Calculated properties

With r2SCAN, we obtain for Ni$_{6}$Ag$_{2}$CoCu$_{3}$Sn$_{4}$ in Cm a magnetic moment of 0.12 μB per atom.
With PBEsol, we obtain for In$_{3}$PAs$_{2}$ in Imm2 a formation energy of -0.19 eV per atom.
With HSEsol, we obtain for BaSrMg$_{12}$Zn$_{8}$ in P$\bar{6}$m2 a volume of 21.5 Å³ per atom.
With r2SCAN, we obtain for PtAg5 in P-62m a volume of 16.9 Å³ per atom.
Calculations on Li$_{2}$CN$_{2}$ in I4/mmm with LDA (remark: doubtful: it includes the strain energy of another functional's geometry) yield a formation energy of -0.85 eV per atom.
With PBEsol, we obtain for substitutional Y on the Ti site (Y$_{Ti}$) in rock-salt TiN in Fm$\bar{3}$m (substituted fraction x = 1/16) a density of states within about 0.4 eV of the Fermi level of 0.385 states/eV per atom.
With r2SCAN, we obtain for SrCa$_{5}$Mg$_{4}$ in P4/mmm a calculated band gap of 0.00 eV.
With PBEsol, we obtain for MgCdS$_{2}$ in Cm a volume of 23.6 Å³ per atom.
Calculations on the (010) surface plane of LiFeAl$_{2}$O$_{6}$ in C2/m (8.4 Å thin film) with PBEsol (remark: not the ground state) yield a largest spin moment on one atom of 2.296 μB.
With N12, we obtain for the (010) surface plane of Zr$_{4}$BTe$_{4}$ in C2/m (7.5 Å thin film) (remark: doubtful: it includes the strain energy of another functional's geometry) a surface energy of 1.18 J/m².
Calculations on the (010) surface plane of Pd$_{5}$Ni$_{4}$ in Immm (8.0 Å thin film) with r2SCAN yield a density of states within about 0.2 eV of the Fermi level of 0.709 states/eV per atom, a spin polarisation near the Fermi level of -63.79 % and a largest spin moment on one atom of 1.177 μB.
Calculations on MnRh3Pt in P21/m with PBEsol (remark: not the ground state) yield a lowest optical phonon at the zone centre (negative if imaginary) of 116.9 cm⁻¹.